DFT results

Task: estimate the r²SCAN result for LaB3O6 (space group C2/c).
Answer: net magnetic moment μ 0.00 μB per atom

Task: estimate the r2SCAN+U result for CaThV2O8 (space group I-4).
Answer: calculated Eg 3.33 eV

Q: What does r2SCAN+rVV10 give for the (01-16) surface of LiGa3SnP4 (space group P3m1, no. 156) (remark: may be polar)?
A: The surface energy γ is 0.92 J m-2.

Task: estimate the r²SCAN result for W2Mn (space group I4/mmm).
Answer: maximum atomic magnetic moment μ_max 2.88 μB, saturation magnetization 0.00 T, abs(P(EF)) 0.00 % and E(lowest non-FM order) − E(FM) -68 meV per magnetic atom

Q: What does r²SCAN give for Ga2AlP3 (space group I-4m2, no. 119)?
A: The crystallographic density Dx is 3.52 g/cm^3, the energy relative to competing phases is 3 meV/atom and the crystal binding energy relative to isolated atoms is 3.83 eV/atom.

Task: estimate the r²SCAN result for PtGe2O6 (space group P-31m).
Answer: average volume per atom 9.7 A^3/atom

Q: What does r²SCAN give for Hf3Cu4Si2 (space group P-62m, no. 189)?
A: The net magnetic moment μ is 0.00 μB per atom.

Task: estimate the r²SCAN result for Zr3TiNb2N (space group Fd-3m, no. 227).
Answer: G 55 GPa and elastic modulus 146 GPa

Task: estimate the r²SCAN result for DyMgB4 (space group Cmmm, no. 65).
Answer: crystallographic density Dx 5.92 g/cm^3, energy relative to competing phases 88 meV/atom and electronic DOS g(EF) 0.14 per eV per atom

Task: estimate the Boltzmann equation in r2SCAN+U result for Sr6Mn5O16 (space group Cmce, no. 64) (temperature: 300).
Answer: average frequency-normalised phonon broadening at room temperature at the r2SCAN+U level 3.0 % and κC/(κP + κC) at room temperature (r2SCAN+U phonon BTE) 35.39 %

Q: What does r2SCAN+rVV10 give for CaZnBi2 (space group I4/mmm, no. 139)?
A: The formation energy is -0.46 eV/atom.

Q: What does r2SCAN+rVV10 give for BiMgCdAlTe2 (space group P3m1)?
A: The formation energy is -0.50 eV/atom.

Q: What does r²SCAN give for CsMgH3 (space group Pnma, no. 62)?
A: The crystallographic density Dx is 2.32 g/cm^3, the energy relative to competing phases is 67 meV/atom and the crystal binding energy relative to isolated atoms is 2.15 eV/atom.

Task: estimate the r2SCAN+rVV10 result for K2BaOs4O12 (space group R-3).
Answer: formation energy -1.55 eV/atom

Measurements on IrPSe (P213) find a density of 10.3 g/cm³ (pyrite type, 298 K, ordered, X-ray density).
Task: estimate the HSE result for IrPSe (space group P213).
Answer: calculated lowest direct bandgap 2.78 eV, crystallographic density Dx 10.30 g/cm^3 and energy relative to competing phases 16 meV/atom

Q: What does harmonic phonons (r2SCAN, with PBEsol+U's Born charges) give for LiTl2CrF6 (space group Fm-3m, no. 225) (element: Li)?
A: The frequency of the lowest-lying optic mode at the Brillouin-zone centre (r²SCAN, imaginary taken as negative) is 62 1/cm, the highest optical phonon frequency at the Gamma point calculated with r2SCAN without LO/TO splitting is 500 1/cm, the lowest phonon frequency at cell-doubling wave vectors from r2SCAN (negative values denote imaginary modes) is 24 1/cm, the r2SCAN most negative phonon frequency (0 if no imaginary modes) is 0 1/cm, the highest phonon frequency calculated with r2SCAN is 531 1/cm and the r²SCAN mean phonon frequency is 219 1/cm.